| Formula | Symmetry | Case | Theory | Remark | Change in the work function from the clean surface's [eV] |
|---|---|---|---|---|---|
| Cu | Fm-3m | S adatom on the (100) surface, unreconstructed, with the step along [011], on the vicinal (9 -1 1) surface with terraces 11.4 Å wide, one S per 7.6 Å of step, with S in the terrace's middle, bonded to 4 Cu of the terrace | DFT-PBEsol | converged only to about 0.04 eV | 0.15 |